DFT results

Task: estimate the PBEsol result for Nb<sub>2</sub>V<sub>3</sub>Mo<sub>2</sub> (0001) in R-3m (6.2 Å thick film).
Answer: work function 3.95 eV

Task: estimate the r2SCAN result for a slab model of the (11-20) surface of vanadium aluminum carbide (~7 Å thick, indexed on the ordered crystal's axes).
Answer: work function 3.70 eV

Task: estimate the PBEsol result for the (11-20) surface of MgLaSc2Pd4 in R-3m (6.8 Å film).
Answer: work function 3.58 eV

Task: estimate the PBEsol result for ordered W<sub>0.5</sub>Mo<sub>0.5</sub>C (100) in Imm2 (7.2 Å thick film).
Answer: work function 4.54 eV

Task: estimate the rMS-RPBEl result for CaLaCuGa (110) in F-43m (12.8 Å thick film).
Answer: work function 2.87 eV

Task: estimate the r2SCAN result for Ti<sub>4</sub>AuIn<sub>3</sub> (110) in P4/mmm (4.2 Å thick film).
Answer: work function 4.22 eV

Q: What does r2SCAN give for the (0001) surface of V4Cr2Mn3 in P-3m1 (14.9 Å film)?
A: The work function is 4.29 eV.

Q: What does r2SCAN give for the (110) surface of Ir5CoAl4 in P4/mmm (8.4 Å film)?
A: The work function is 5.07 eV.

Task: estimate the PBEsol result for Ni<sub>2</sub>AuCu (100) in I-4m2 (5.5 Å thick film).
Answer: work function 5.06 eV

Q: What does LDA give for Li<sub>2</sub>NbF<sub>6</sub> (11-20) in P-31m (9.9 Å thick film) (remark: doubtful)?
A: The work function is 4.81 eV.

Q: What does PBEsol give for orthorhombic yttrium orthoferrite (100) in Pnma (8.3 Å thick film)?
A: The work function is 4.36 eV.

Q: What does r2SCAN give for Co<sub>2</sub>Pt<sub>2</sub>Ni<sub>7</sub> (100) in C2/m (11.4 Å thick film)?
A: The work function is 4.79 eV.

Q: What does r2SCAN give for MgAgF<sub>4</sub> (001) in P2<sub>1</sub>/c (13.5 Å thick film)?
A: The work function is 7.17 eV.

Q: What does r2SCAN give for SrIrZn<sub>2</sub> (10-10) in P6<sub>3</sub>/mmc (3.7 Å thick film) (remark: doubtful)?
A: The work function is 3.97 eV.

Q: What does r2SCAN+SOC give for the (10-10) surface of BaAg2Al in P63/mmc (7.9 Å film)?
A: The work function is 3.15 eV.

Task: estimate the HSE06 result for TiRu<sub>6</sub>Al<sub>5</sub> (010) in Cmmm (12.7 Å thick film).
Answer: work function 4.73 eV

Q: What does LDA give for Mg<sub>3</sub>Ga (111) in Pm-3m (7.5 Å thick film)?
A: The work function is 4.09 eV.

Task: estimate the r2SCAN result for the (110) surface of MnFeCoPd in P4mm (3.8 Å film).
Answer: work function 4.51 eV

Task: estimate the r2SCAN result for Ba<sub>5</sub>Sr<sub>2</sub> (11-20) in R-3m (6.8 Å thick film).
Answer: work function 2.38 eV

Task: estimate the PBEsol result for Mg<sub>5</sub>TiIr<sub>6</sub> (001) in Immm (19.5 Å thick film).
Answer: work function 4.17 eV

Task: estimate the HSEsol result for a 2D sheet of HfVS<sub>2</sub>Se<sub>2</sub> in Cm (2 layers thick) (remark: doubtful).
Answer: work function 6.25 eV

Task: estimate the vdW-DF-cx result for Sc<sub>2</sub>RhPd (110) in P4/mmm (6.8 Å thick film).
Answer: work function 3.42 eV

Q: What does r2SCAN give for Mg<sub>2</sub>YAu (110) in Cmcm (12.1 Å thick film)?
A: The work function is 3.77 eV.

Q: What does r2SCAN give for Au<sub>2</sub>AgZn (11-20) in R-3m (4.3 Å thick film)?
A: The work function is 4.49 eV.

Task: estimate the r2SCAN result for Co<sub>2</sub>Ni<sub>3</sub>Al<sub>2</sub> (100) in C2/m (3.7 Å thick film).
Answer: work function 4.25 eV

Q: What does HSE06 give for NbWPd<sub>2</sub>Si<sub>2</sub> (010) in P2<sub>1</sub>/m (5.5 Å thick film)?
A: The work function is 4.54 eV.

Task: estimate the r2SCAN result for Co<sub>3</sub>NiCu<sub>2</sub> (11-20) in P-6m2 (7.4 Å thick film).
Answer: work function 4.43 eV

Q: What does PBEsol give for Rh<sub>3</sub>Pd (100) in I4/mmm (5.7 Å thick film)?
A: The work function is 5.13 eV.

Q: What does r2SCAN give for CsRh<sub>2</sub>As<sub>2</sub> (101) in I4/mmm (7.7 Å thick film)?
A: The work function is 3.87 eV.

Task: estimate the vdW-DF2 result for Au<sub>3</sub>SnSb<sub>2</sub> (100) in I4/mmm (6.0 Å thick film).
Answer: work function 4.88 eV

Task: estimate the PBEsol result for CaAu<sub>4</sub>Cd<sub>2</sub> (100) in I4/mmm (7.1 Å thick film).
Answer: work function 4.48 eV

Q: What does HSE06 give for Ti<sub>3</sub>Ni<sub>3</sub>GeSi<sub>2</sub> (10-10) in P-62m (5.3 Å thick film)?
A: The work function is 3.49 eV.